Computed values

When ScTaO4 [Cmc21] (at 5 GPa) is calculated with DFT (PBEsol) (remark: doubtful), the hole mass (harmonic mean over directions) is 1.538 m_e.
When ordered Ga1.5Al0.5O3 [#8] is calculated with DFT (PBE), the mean electron mass is 0.26 electron masses.